Simulation summary

BLYP run on Zr2HfO6 (I4/mmm), at 1.5 GPa finished: volume = 11 Å³ per atom
MACE-MPA-0+D3(BJ) (machine-learned potential) run on GaAl4As5 (Imm2) finished: formation energy = -0.4 eV per atom
HSE06@PBE run on BaPO3 (P21/c), +1.5% uniaxial strain along [100] finished: calculated band gap = 6.6 eV
LAK run on SnGeSiO6 (P2) finished: mean electron effective mass = 0.46 electron masses
PBEsol run on Mn2NiO3 (P-3m1) finished: density of states within about 0.2 eV of the Fermi level = 1.036 states/eV per atom, spin polarisation near the Fermi level = -31.12 %, largest spin moment on one atom = 4.162 μB
PBE run on Fe3Co2Ni (Cmmm), +1% isotropic strain within the (001) plane finished: longest distance from Fe to its first shell of neighbours = 2.964 Å, strain normal to the (001) plane = -1.774 %
PET-OMat-S (machine-learned potential) run on MgY2NiAu (Cmmm) finished: formation energy = -0.6 eV per atom
PBE run on CuH2AsO4 (Pna21) finished: volume = 13 Å³ per atom
PBE+D3 run on stishovite (SiO2) finished: formation energy = -2.7 eV per atom [observed: formation enthalpy = -874.4 kJ/mol, or -3.0207 eV/atom (stishovite, 298 K)]
Stillinger-Weber (force field) run on WMoSe4, sheet, +2.25% uniaxial strain in its plane, at right angles to a shortest lattice vector, other dimensions held finished: lowest optical phonon at the zone centre (negative if imaginary) = 120.3 cm⁻¹
rev-vdW-DF2 run on Co2PBr (P3m1) finished: mean Fermi velocity = 2.493 10⁵ m/s, largest spin moment on one atom = 1.456 μB
PBEsol run on Se (Pmma), +1.5% biaxial strain in the (010) plane finished: lattice constant a = 8.006 Å, lattice constant b = 2.756 Å, lattice constant c = 4.099 Å, density = 5.799 g/cm³, mean distance to the nearest neighbour = 2.645 Å, shortest distance from Se to its first shell of neighbours = 2.645 Å [observed: unstrained Se (hexagonal-rhombohedral, gray, P3121): density = 4.8 g/cm³]